Simulation summary

With r2SCAN+D4, we obtain for rhombohedral RbLi₂BiCl₆ [R3̄] a relative permittivity ε_r (electronic contribution, averaged over directions) of 2.711, an orientationally averaged refractive index in the long-wavelength limit of 1.647 and an extraordinary minus ordinary refractive index of -0.162.
With PBEsol, we obtain for cubic Fr₂LuInI₆ [Fm3̄m] a relative permittivity ε_r (electronic contribution, averaged over directions) of 4.491, an orientationally averaged refractive index in the long-wavelength limit of 2.119 and an extraordinary minus ordinary refractive index of 0.000.
With HLE16, we obtain for rhombohedral ZnHfO₃ [R3c] a relative permittivity ε_r (electronic contribution, averaged over directions) of 4.127, an orientationally averaged refractive index in the long-wavelength limit of 2.031 and an extraordinary minus ordinary refractive index of -0.016.
With PBEsol, we obtain for triclinic SiGe₃N₄O₂ [P1] a relative permittivity ε_r (electronic contribution, averaged over directions) of 4.117 and an orientationally averaged refractive index in the long-wavelength limit of 2.029.
With PBEsol, we obtain for Al2Se3 [I41md] a relative permittivity ε_r (electronic contribution, averaged over directions) of 5.298, an orientationally averaged refractive index in the long-wavelength limit of 2.302 and an extraordinary minus ordinary refractive index of -0.066.
With HLE16, we obtain for monoclinic Ag₂HgGeS₃Se [Cm] (remark: doubtful) a relative permittivity ε_r (electronic contribution, averaged over directions) of 5.794 and an orientationally averaged refractive index in the long-wavelength limit of 2.407.
Calculations on hexagonal KHBr₂ [P6₃/mmc] with PBEsol yield a relative permittivity ε_r (electronic contribution, averaged over directions) of 2.407, an orientationally averaged refractive index in the long-wavelength limit of 1.551 and an extraordinary minus ordinary refractive index of 0.268.
With LDA, we obtain for orthorhombic MgCd₃Se₂S₂ [Cmm2] (remark: doubtful) a relative permittivity ε_r (electronic contribution, averaged over directions) of 6.355 and an orientationally averaged refractive index in the long-wavelength limit of 2.521.
With r2SCAN, we obtain for monoclinic carbon dioxide [C2] a relative permittivity ε_r (electronic contribution, averaged over directions) of 2.690 and an orientationally averaged refractive index in the long-wavelength limit of 1.640. When CO2 (cubic) is measured, the refractive index is 1.4 (at 589 nm, solid CO2).
With r2SCAN+D3(BJ)-ATM, we obtain for Ga2O3 [Pbcn] (+1% biaxial strain in the (100) plane) a relative permittivity ε_r (electronic contribution, averaged over directions) of 4.241 and an orientationally averaged refractive index in the long-wavelength limit of 2.059. Experiment gives unstrained Ga2O3 (β, C2/m) an electronic permittivity of 3.6 and a refractive index of 1.95 (at 800 nm, approximate, anisotropy very small).
With PBEsol, we obtain for rhombohedral Mg₃ZnGe₂O₈ [R3̄m] a relative permittivity ε_r (electronic contribution, averaged over directions) of 3.746, an orientationally averaged refractive index in the long-wavelength limit of 1.935 and an extraordinary minus ordinary refractive index of -0.042.
With PBEsol, we obtain for triclinic ordered AgTe₀.₂₅S₁.₇₅ [P1] (+3.6% equibiaxial strain in (001)) (remark: doubtful) a relative permittivity ε_r (electronic contribution, averaged over directions) of 9.553 and an orientationally averaged refractive index in the long-wavelength limit of 3.091.